Ca₂Cu₄Ga₃Si [P-4m2], Au incorporated on the Cu sublattice (site 1 of 3), 25% Au by DFT (PBEsol) (remark: doubtful) → density of states within about 0.4 eV of the Fermi level 0.401 states/eV per atom
CuAl2-type Ta₂Ni by DFT-LDA → density of states within about 0.4 eV of the Fermi level 0.908 states/eV per atom